First-principles data

## Mg₂SiS₄ (space group P-3m1), uniaxial strain ∥ [11-20]: +2%
DFT (PBEsol) results
calculated E_g: 2.2 eV

## Sr2AlNbO6 (space group P4/mmm), -1% uniaxial strain along [001]
HSE06 hybrid DFT results
calculated E_g: 1.9 eV

## barium yttrium oxide Ba₂Y₂O₅ (space group P4/mmm)
DSH results
calculated E_g: 4.7 eV

## lead mercury telluride Pb₃HgTe₄ (space group P4/mmm), pressurized to 2 GPa
HSE06 hybrid DFT results
calculated E_g: 0.0 eV